First-principles data

Sn4 Ta3 V1 [No. 38] / PBEsol / formation energy: 0.03 eV per atom
Au1 Cu1 Hf1 Ti1 [No. 99] / PET-OMat-S (machine-learned potential) / formation energy: -0.35 eV per atom
Sn3 Tl7 [No. 12] / PBEsol / formation energy: 0.00 eV per atom
Ge7Si [R3m] / r2SCAN / formation energy: 0.01 eV per atom